First-principles data

1. hexagonal Pd2Si [P-62m], Hf diffusion by exchange with a vacancy, on Pd's site, paired with a vacancy of Pd, rich limits set by the pure elements or spontaneous vacancies, ignoring other compounds: RPBE on r2SCAN geometries (remark: the same calculation in r2SCAN missed its lab check; the whole cell distorts, so it may depend on the cell's size; diffusion in real samples may be far faster) Ea for diffusion, equilibrium cv, Pd-rich 2.60 eV, Ea for diffusion, equilibrium cv, Si-rich 1.61 eV